Calculated properties

- Co1 Ni2 Si2 Ti1 [P2₁/m], neutral nickel monovacancy (4-fold site), 24-site supercell: PBEsol density of states N(E) averaged over approximately E_F ± 0.4 eV 0.690 states/eV per atom
- Ga2 Mg3 Rh1 [Immm], (010)-oriented surface, 8.8 Å slab: r2SCAN+SOC (remark: doubtful: it includes the strain energy of another functional's geometry) specific surface energy 1.03 J/m^2
- Al1 Co1 Cu1 Ir1, (110) thin film, ≈8 Å thick, Al → Ru substitution at the outermost Al sites: SCAN+rVV10 net spin moment 0.62 Bohr magnetons per atom
- Sn1 Te2 Y3 [Immm], iodine on the tellurium site, doped with 10% iodine: r²SCAN lattice parameter a 4.400 angstrom, lattice parameter b 6.181 angstrom, c lattice constant 13.22 angstrom, avg. dopant–NN distance (6 neighbors) 3.259 angstrom, volumetric strain based on volume per atom 0.313 %
- Cu1 Pt2 Y1 [I4/mmm], (100)-oriented surface, 6.1 Å slab: PBEsol (remark: doubtful) density of states N(E) averaged over approximately E_F ± 0.2 eV 0.523 states/eV per atom
- As4 Ga8 N3 Sb1 [P3m1]: PBEsol density of states N(E) averaged over approximately E_F ± 0.4 eV 0.136 states/eV per atom, Voigt–Reuss–Hill shear modulus 35.54 GPa, Hill Young's modulus E_H 92.99 GPa, elastic stiffness constant C11 119.8 GPa, elastic stiffness constant C12 64.51 GPa, elastic stiffness constant C13 46.03 GPa
- Ga1 In1 Se3 [P2₁/m], two-dimensional crystal, 3-layer: rVV10 mean nearest-neighbor separation 2.517 angstrom, thickness between the outermost atoms 13.79 angstrom, avg. interlayer spacing 5.219 angstrom
- Ta3MoN4 [P2/m]: PBEsol elastic-constant Debye temperature T_D 595.1 K